Task: estimate the sX-LDA result for Ag$_2$MnCl$_4$ (space group I-4).
Answer: hole mass (harmonic mean over directions) 1.184 m_e and largest spin moment on one atom 4.685 μB